First-principles data

With r2SCAN, we obtain for Cs2HgRu(CN)6(111) surface (Fm-3m) a surface energy of 0.3 J/m2.
With r2SCAN, we obtain for LiSrMgGaSe4 (I-4) a net moment of 0.0 μB/atom.
With r2SCAN, we obtain for Ir8ZnAl7 (Pm-3m) a shear modulus of 141 GPa and a Young's modulus of 356 GPa.
Calculations on InAlF6 (Fm-3m) with r2SCAN yield a bulk modulus of 114 GPa.
With r2SCAN, we obtain for Ni6PdSi (P4/mmm) a largest atomic moment of 0.71 μB, a magnetisation of 0.39 T, a size of the spin polarisation at Fermi level of 57 % and a lead of parallel spins over the best other order of 10 meV per magnetic atom.
With r²SCAN+rVV10, we obtain for NdOI (P4/nmm) a shear modulus of 24 GPa and a Young's modulus of 59 GPa.
With DD-r²SCANH, we obtain for Ca2BN2H (P21/m) a calculated band gap of 3.4 eV.
Calculations on InGa3(BO3)4(01-18) surface (R-3) with band alignment in G0W0 (on r²SCAN's bands) yield an ionisation energy by G0W0 of 9.88 eV and an electron affinity by G0W0 at the most stable face of 3.07 eV.
Calculations on Ti6TaPd9 (P4/mmm) with r2SCAN yield a volume of 16 Å³/atom.
Calculations on Cu8HgCd15In7BS32 (P1) with r2SCAN yield a calculated gap's slope with the logarithm of the volume of -2.97 eV and a gap's slope with pressure of 45.3 meV per GPa.
With r2SCAN, we obtain for CoB2(011) surface (P21/m) (slab: large) an adsorption energy of H2O by r2SCAN of -0.55 eV, an adsorption energy of NH3 by r2SCAN of -1.36 eV and an adsorption energy of H2O less that of NH3 by r2SCAN of 0.81 eV.
Calculations on Sr2VSbO6 (Pna21) with HSE06 yield an energy of formation of -2.6 eV/atom.
With r2SCAN, we obtain for Sr7Mg5Cd12As16 (Cm) a density of 5.39 g/cm³, an energy above competing phases of 18 meV/atom and a cohesive energy of 2.81 eV/atom.
Calculations on Be4ON2 (R3m) with r²SCAN+rVV10 yield an energy of formation of -1.7 eV/atom.
Calculations on Ti2GeSi(120) surface (Pmn21) with r2SCAN yield a surface energy of 1.3 J/m2.
Calculations on Cs2LiGaAs2 (Pmma) with HSE06 with spin-orbit coupling yield a band gap by HSE06 with spin-orbit coupling of 0.30 eV and an inversion energy by HSE06 (negative if inverted) of 0.57 eV.
Calculations on BaSrScGaSnO3 (P4/nmm) with PBEsol yield an energy of formation of -2.3 eV/atom.
Calculations on K2Pt2In (Immm) with r²SCAN+rVV10 yield a shear modulus of 21 GPa and a Young's modulus of 55 GPa.
With r²SCAN+D3, we obtain for YSb4I15 (P-1) a volume of 42 Å³/atom.
With r²SCAN+rVV10, we obtain for GdAg8Cd2AuGe4Te8Se8 (C2) a volume of 28 Å³/atom.
Calculations on K3Ca12Bi4Se3Br9(12-32) surface (R32) with r2SCAN yield a surface energy of 0.4 J/m2.
With HSE06, we obtain for Cu2MgSnTe4 (I-42m) a calculated least direct gap of 0.93 eV.
Calculations on Li6Cu4MgZn4Si5S20 (I-4) with r2SCAN yield an energy of formation of -1.0 eV/atom.
Calculations on Sr5MgAl2(BO3)6 (R-3) with DD-r²SCANH with spin-orbit coupling yield a calculated band gap of 8.4 eV.
Calculations on Zn2TeSe (R3m) with r²SCAN+rVV10 yield a density of 5.55 g/cm³, an energy above competing phases of 31 meV/atom and a cohesive energy of 2.79 eV/atom.
With r²SCAN+rVV10, we obtain for Li5Al3Se6I2 (I-43m) a net moment of 0.0 μB/atom.
Calculations on NaSr5GeSe5 (P-42m) with HSE06 yield a calculated least direct gap of 0.72 eV.
Calculations on PbSn3Nb4O12F4 (P-1) with r²SCAN+rVV10 yield a density of 5.99 g/cm³, an energy above competing phases of 13 meV/atom and a cohesive energy of 5.86 eV/atom.
Calculations on wurtzite MgSe with r2SCAN yield a volume of 26 Å³/atom.
Calculations on ZrSiO4 (Ia-3d) with PBEsol yield a density of 4.75 g/cm³ and an energy above competing phases of 252 meV/atom. Experiment gives ZrSiO4 (phase not stated) a density of 4.69 g/cm³.
With r²SCAN+rVV10, we obtain for AgCdBeBS4 (I-4) an energy of formation of -0.7 eV/atom.
With r²SCAN+rVV10, we obtain for Cd6SnSe4S4 (P-42m) a volume of 27 Å³/atom.